Simulation summary

Mn-Fe-Co-Ni compound MnFeCoNi (space group P4mm, no. 99) / PET-OMat-S (machine-learned potential) / ΔEf: 0.0 eV atom⁻¹
W6CdSiSe6 (space group P-6, no. 174) / PET-OMat-S (machine-learned potential) / ΔEf: 0.0 eV atom⁻¹
Ni2P2S3Se3 (space group R3) / DFT (LDA) (remark: doubtful: it includes the strain energy of another functional's geometry) / ΔEf: -0.2 eV atom⁻¹
NaIO2H2 (space group Cmcm) / DFT (LDA) (remark: doubtful: it includes the strain energy of another functional's geometry) / ΔEf: -0.4 eV atom⁻¹
Fe-Co-Ni compound Fe2Co3Ni3 (space group P4mm, no. 99) / PET-OMat-S (machine-learned potential) / ΔEf: 0.0 eV atom⁻¹
calcium tin hafnium oxide (CaSnHf2O6) (space group Amm2, no. 38) / SevenNet-l3i5 (machine-learned potential) / ΔEf: -2.9 eV atom⁻¹
TaSi3C2Ge2 (space group P3m1, no. 156) / r2SCAN+rVV10 (remark: doubtful: it includes the strain energy of another functional's geometry) / ΔEf: 0.2 eV atom⁻¹
GaSb3Se2Te4 (space group Cm, no. 8) / DFT-r2SCAN (remark: doubtful: it includes the strain energy of another functional's geometry) / ΔEf: -0.2 eV atom⁻¹